Computed values

formula, symmetry, system, method, remark, result
cubic (zinc blende) AlN with 2.08% cation substitution by Zn and 2.08% anion substitution by O, -, "zero external stress, random alloy modelled by one Al47ZnN47O SQS", r²SCAN+rVV10, not checked against measurements, energy relative to the wurtzite phase 46.4 meV per formula unit
"trifluoroacetylacetone (enol) adsorbed on TiN(111), with a full layer of NH in the places of the next N", -, "coverage 1.08 per nm², intact", r²SCAN+rVV10, an idealized termination, net Bader charge on the adsorbate -0.21 e; work function change on adsorption 0.70 eV
a-GaZnO (Ga:Zn = 1:1), -, "Zn atom (bonded to 4 O at 1.94 to 2.21 Å), pristine, quenched model 1", LAK on r²SCAN geometries, such values missed their lab check; a learned potential made the glass, quadrupole coupling C_Q of ⁶⁷Zn 29.7 MHz
Cl-terminated Si0.5Ge0.5(100)-(2×1) surface with one Cl per dimer atom, -, "etch step (*Si)2(*SiCl)GeCl + Cl2(g) → (*Si)2GeCl2 + *SiCl2 (Cl2 breaking the Ge-Si dimer bond), Ge site with initial d(Ge–Cl) = 2.16 Å and d(Ge–Si) = 2.40, 2.41, 2.46 Å, 1.22 nm² supercell", r²SCAN+rVV10, this method missed its lab check on barriers; a lower path may exist; one random arrangement of the alloy, activation barrier (from the adsorbed state) 1.18 eV; transition-state energy (relative to the separated reactants) 0.99 eV; reverse barrier 2.62 eV; overall barrier (largest rise from any state to a later one) 1.18 eV
iridium monosilicide (IrSi), Pnma, 0.2 atomic percent excess silicon, PBEsol + dilute-defect thermodynamics, "the same calculation in r2SCAN missed its lab check on diffusion in compounds; the perfect crystal would probably distort at 0 K; a lower path may exist; the crystal distorts easily, so it may depend on the cell; may not be converged with the cell's size", "effective activation energy at 300 °C of diffusion by the Ir vacancy, formation plus migration (along c) 3.26 eV; effective activation energy at 300 °C of diffusion by the Si vacancy, formation plus migration (along c) 5.20 eV; effective activation energy at 300 °C of diffusion by the Ir antisite-vacancy pair, formation plus migration (along c) 9.80 eV; effective activation energy at 300 °C of diffusion by the Si antisite-vacancy pair, formation plus migration (along c) 3.22 eV; effective activation energy at 300 °C of diffusion by the divacancy, formation plus migration (along c) 5.17 eV; effective activation energy at 300 °C of diffusion by the Ir interstitial, formation plus migration (along c) 5.59 eV"
Ia-3 phase of In2O3 with lanthanum incorporated at 3.12% of its indium sites (9.5×10²⁰ dopants per cm³), -, "ordered array of neutral impurities, 6 nearest-neighbor O, pure host's r2SCAN lattice, local symmetry 2, spin-orbit coupling neglected", LAK on r²SCAN geometries, "not checked against measurements; another form is close in energy, and other methods may prefer it", number of free carriers per dopant in the host's bands 0.00
isolated system of one neutral aluminum atom and one neutral copper atom, -, "for the lowest state found, signed by the polarity of the copper end", scalar-relativistic r²SCAN, -, dipole moment (1.1 Å apart) -0.33 D; dipole moment (1.2 Å apart) -0.30 D; dipole moment (1.3 Å apart) -0.22 D; dipole moment (1.4 Å apart) -0.11 D; dipole moment (1.5 Å apart) 0.08 D; dipole moment (1.6 Å apart) 0.20 D
the gas-phase reaction ZnCl2(SMe2) → ZnCl2 + Me2S, -, -, a collision-limit estimate on r²SCAN-D4//PBE0-D3(BJ), not checked against measurements, log10 of an upper bound on the high-pressure rate constant in s⁻¹ (200 °C) 7.9; log10 of an upper bound on the high-pressure rate constant in s⁻¹ (300 °C) 9.4; log10 of an upper bound on the high-pressure rate constant in s⁻¹ (400 °C) 10.5
indium arsenide (InAs), -, "interstitial Cr (Cr(i)), best-case growth conditions for incorporation, μ_Cr = -0.08 eV with the elemental standard state as zero", r²SCAN+rVV10 with HSE06 band edges, a lower state may be missing; the defect may not keep this charge in a larger cell; not checked against measurements, formation energy with Fermi level at valence band top (charge +3) 1.28 eV
"bare Si(100), with buckled dimers (p(2×2))", -, "Cl atom (in ClMoO2; bonded to Mo) of the adsorbed product of the step MoO2Cl2 → MoO2Cl* + Cl*, coverage 0.85 per nm²", PBEsol ΔSCF on r²SCAN+rVV10 geometries, "not checked against measurements; the product may have lower forms; less sure, as electrons probably drifted into a level that the hole pulls down", core-level Cl 2p3/2 binding-energy shift (relative to Cl bonded to Mo in gaseous MoO2Cl2) -2.78 eV
amorphous In-Ga-Zn-O (In:Ga:Zn = 3:2:1), -, "O atom (bonded to 2 In and 1 Ga at 1.81 to 2.15 Å) (the higher in coupling of 2 such), pristine, quenched model 1", r²SCAN with semicore states, such values missed their lab check; a learned potential made the glass, quadrupole coupling C_Q of ¹⁷O 4.83 MHz
amorphous InGaZnO4, -, "In atom (with a share of the trapped electrons; neighbours O at 2.10, 2.18 and 2.20 Å; nearest metal Zn at 2.66 Å; 2.08 Å from the defect) at an O vacancy (charge 0; the missing O was bonded to 2 Ga and 1 Zn; nearest metals In at 2.1 Å, Zn at 2.1 Å, Ga at 2.2 Å, Ga at 2.9 Å and In at 3.2 Å)", HSE06 ΔSCF on r²SCAN geometries, not checked against measurements; a learned potential made the glass, core-level In 3d binding-energy shift (relative to its element's mean in the defect-free film) -0.77 eV